We ran r²SCAN on BaCdBi2 (I4/mmm) and found that its E_form is -0.66 eV/atom.
We ran r2SCAN+U on ZnCoFe4O8 (F-43m) and found that its calculated minimum direct energy gap is 1.94 eV.
When double perovskite Tb2NiMnO6 is calculated with r2SCAN+U, the density ρ is 8.03 g cm⁻³ and the decomposition energy (negative if stable) is -49 meV atom⁻¹.
When the (111) surface of PbGeS2 (Pmc21) is calculated with r2SCAN+rVV10, the specific surface energy is 0.48 J/m².
When the (10-11) surface of Cu17Sn2 (R-3m) is calculated with r²SCAN, the WF is 4.39 eV.
We ran DD-r2SCANH with spin-orbit coupling on ZnSn3Nb2O9 (Cm) and found that its calculated VBM–CBM gap is 3.04 eV.
We ran r²SCAN on GdAuZn2 (Cmcm) and found that its net spin moment is 1.91 μB per atom.
When CuAu-ordered InAlAs2 is calculated with HSE06, the net spin moment is 0.00 μB per atom.
When LuBi2O4Cl (P4/mmm) is calculated with r2SCAN+D4, the bulk modulus K is 83 GPa.
When a (061) slab of La2Cu2Sn (Cmmm) is calculated with r²SCAN, the WF is 3.17 eV.
When Mg3CoV16O36 (I4) is calculated with r2SCAN+U, the density ρ is 3.93 g cm⁻³ and the decomposition energy (negative if stable) is 62 meV atom⁻¹.
We ran r²SCAN on a (010) slab of Mg5Pd6Bi (Cmmm) (remark: on the MgPd side of (010), S next to Mg and Pd, H to Pd) and found that its energy barrier for H2S dissociation from the molecularly adsorbed state (r²SCAN) is 0.09 eV, its final-state energy for H2S dissociation onto adjacent sites (r2SCAN) is -1.47 eV and its r²SCAN transition state energy for dissociative chemisorption of H2S is -0.256 eV.